KRbSe (F-43m); r2SCAN+rVV10; average volume per atom 39.8 Å³ per atom
CoGeLi2 (F-43m), non-spin-polarized; r²SCAN; average volume per atom 11.8 Å³ per atom
CSSc2 (P6_3/mmc); r²SCAN; average volume per atom 15.3 Å³ per atom
Be2F13Hg2V2 (P-1); r2SCAN+U; average volume per atom 28.8 Å³ per atom
B2CaO6Si (I-42d); GGA-PBE; average volume per atom 11.1 Å³ per atom
SrCaSi2N4 (P21); r²SCAN; average volume per atom 13.3 Å³ per atom
BaIrK3O5 (P1); r²SCAN; average volume per atom 17.4 Å³ per atom
CrVO3 (R3c); r2SCAN+U; average volume per atom 9.9 Å³ per atom
AsBiLa (P4/nmm); r²SCAN; average volume per atom 31.1 Å³ per atom
I2La3N5Ti2 (Cmmm); r2SCANh; average volume per atom 20.5 Å³ per atom
Li3S4Ta (I-42m); r2SCANh; average volume per atom 20.7 Å³ per atom
Li5TlSn (R3m); r²SCAN; average volume per atom 18.3 Å³ per atom